Simulation summary

According to PET-OMAD-S (machine-learned potential), monoclinic NaScSTe (P21/m) (Pm atomic arrangement with 56% mixed pairs) has a total energy minus that of the R3m configuration in which 33% of pairs are unlike of -3.990 meV per atom.
According to PBEsol, PdTe2 (P-3m1) has a lowest zone-center optical phonon frequency (negative if imaginary) of 81.04 cm^-1.
According to PBEsol, rhombohedral Ag2ClI (R-3m) has an average electron effective mass of 0.18 m0.
According to SevenNet-0+D3(BJ) (machine-learned potential), triclinic LiAgAu2Cl8 (P-1) has a lowest zone-center optical phonon frequency (negative if imaginary) of 18.80 cm^-1.
According to PBE, rhombohedral LiPrTl2 (R-3m) (-3.6% biaxial strain parallel to (10-10)) has a magnetic moment per atom of 0.0 μ_B/atom.
At the PBEsol level, trigonal PbCdS2 (P3m1) (at the lattice parameters of PbZnS2) shows a mean NN distance of 2.698 Å and a mean distance d_avg of the 6 nearest atoms from the Cd site of 2.639 Å.
At the r²SCAN+D3(BJ) level, demicheleite-(I) (BiSI) (Pnma) (-3% uniaxial strain along [100]) shows an orientationally averaged effective hole mass (harmonic average) of 1.516 m0, a strain energy of 2.770 meV per atom and a uniaxial tensile stress (negative in compression) of -0.943 GPa.
According to PBE, monoclinic Si2GeO6 (C2) (-1% biaxial strain parallel to (001)) has an average electron effective mass of 0.53 m0.
At the PET-OMat-S (machine-learned potential) level, trigonal CdHgSSe (P3m1) (uniaxial strain ∥ [11-20]: +1.5%, transverse dimensions constant) shows a strain energy of 1.344 meV per atom and a uniaxial tensile stress (negative in compression) of 1.005 GPa.
At the PBE0@PBE level, rhombohedral Ge3Si3N8 (R3) (+0.75% biaxial strain parallel to (0001)) shows a computed electronic band gap of 4.8 eV.
According to PBEsol, tetragonal Sr3HfTi2O9 (P4/mmm) (remark: without LO-TO splitting) has a top zone-centre optical mode of 793 cm^-1.
At the PET-MAD-S 1.6+D3(BJ) (machine-learned potential) level, rhombohedral InGaO3 (R3c) (-1.5% biaxial strain parallel to (11-20)) shows a strain energy of 4.860 meV per atom and a ⟨σ_∥⟩ (tension positive) of -4.953 GPa.
According to GW (G0W0@PBE), monoclinic Si2CO6 (C2) has a computed electronic band gap of 9.2 eV.
According to PBE, Pr2MoN2O2 (P-6m2) (at 2.5 GPa) (remark: doubtful) has a spin polarisation near the Fermi level of 81.37 %.
According to PBE+D3(BJ), monoclinic Bi5SbSe4Te5 (Cm) (+1.2% biaxial strain parallel to (001)) has a volume of 31 Å³/atom.
According to r²SCAN, Ti5Ga4 (P63/mcm) (+1% uniaxial strain along [0001]) has a density of states within about 0.4 eV of the Fermi energy of 0.996 states/eV per atom, a strain energy of 0.748 meV per atom and a uniaxial tensile stress (negative in compression) of 1.878 GPa.
According to PBE, Z phase (NbCrN) (-1.2% biaxial strain parallel to (001)) has a lattice parameter along the a axis of 2.986 Å, a unit-cell edge length c of 7.416 Å, a calculated density of 7.980 g/cm³, a mean NN distance of 2.074 Å, a smallest first-neighbour distance of niobium of 2.131 Å and a longest Nb bond length in the first coordination shell of 2.339 Å. Experimentally, unstrained NbCrN (Z-phase, P4/nmm) has a = 3.037, c = 7.391 Å.
At the optB88-vdW level, monoclinic W3MoSe4Te4 (Cm) shows a computed smallest direct gap of 0.844 eV.
At the MACE-MPA-0+D3(BJ) (machine-learned potential) level, LiLaSn2O6 (Fm-3m) shows a formation energy of -2.2 eV atom⁻¹.
At the PBEsol level, hexagonal Na6SbBi (P-6m2) shows a volume of 30 Å³/atom.
At the PBE level, orthorhombic ZrHf3O8 (C222) (+2% biaxial strain parallel to (010)) shows a computed smallest direct gap of 4.064 eV.
According to GFN1-xTB (tight binding), monoclinic In2GaAl2P5 (Cm) (-3% equibiaxial strain in (001), other strain components zero) has a strain energy of 23.02 meV per atom and a ⟨σ_∥⟩ (tension positive) of -5.652 GPa.
According to EAM (force field), orthorhombic Ta2W3 (Fmmm) (-1.2% biaxial strain parallel to (010)) has a volume of 16 Å³/atom.
At the WC level, monoclinic HfNb7N8 (P2/m) shows a volume of 11 Å³/atom.
According to MACE-MPA-0 (machine-learned potential), tetragonal Sr2TiNbO6 (P4/mmm) has a lowest zone-center optical phonon frequency (negative if imaginary) of -71.07 cm^-1.
At the PET-MAD-S 1.6 (machine-learned potential) level, orthorhombic ScVSiGe (Pmc21) (-2.4% equibiaxial strain in (100), other strain components zero) shows a strain energy of 17.09 meV per atom and a ⟨σ_∥⟩ (tension positive) of -7.569 GPa.
At the PBE level, tetragonal CdSc2O4 (I-4) (remark: doubtful) shows an orientationally averaged effective hole mass (harmonic average) of 3.995 m0.
At the PET-OMat-S (machine-learned potential) level, triclinic Cd2SnGeAs4 (P1) shows a formation energy of -0.1 eV atom⁻¹.
According to PBE, monoclinic Hg5MnSe2Te4 (Cm) has a volume of 34 Å³/atom.
According to PET-OMat-S (machine-learned potential), tetragonal Ga4PBiSb2 (I-4) has a second-order elastic constant C44 of 37.29 GPa, a Voigt-Reuss-Hill Poisson ratio ν_VRH of 0.241, a polycrystalline longitudinal sound velocity of 3.903 km s⁻¹, a polycrystalline shear wave velocity of 2.281 km s⁻¹ and a Debye characteristic temperature from elastic data of 247.3 K.
At the PBE level, tetragonal GeBiSbSe4 (I-4m2) shows a volume of 27 Å³/atom.
At the PET-OMat-S (machine-learned potential) level, tetragonal MnFeCo2 (I-4m2) (remark: not the ground state) shows a second-order elastic constant C44 of 155.3 GPa, a Voigt-Reuss-Hill Poisson ratio ν_VRH of 0.185, a polycrystalline longitudinal sound velocity of 5.488 km s⁻¹, a polycrystalline shear wave velocity of 3.410 km s⁻¹ and a Debye characteristic temperature from elastic data of 504.8 K.